Simulation summary

With scalar-relativistic MP2, we obtain for an isolated neutral He–Re atom pair (lowest electronic state found, relative to the separate atoms) (remark: not checked against measurements; lacks spin-orbit coupling, which matters here) a pair potential V(r) at r = 2 Å of 0.991 eV, a pair potential V(r) at r = 2.2 Å of 0.633 eV, a pair potential V(r) at r = 2.4 Å of 0.395 eV, a pair potential V(r) at r = 2.6 Å of 0.239 eV, a pair potential V(r) at r = 2.8 Å of 0.140 eV and a pair potential V(r) at r = 3 Å of 0.078 eV.